DFT results

1. InScMg2 (#123): PBEsol lowest optical phonon at the zone centre (negative if imaginary) 137.6 cm⁻¹
2. WNi6Sn (P4/mmm): PET-OMat-S (machine-learned potential) lowest optical phonon at the zone centre (negative if imaginary) 105.3 cm⁻¹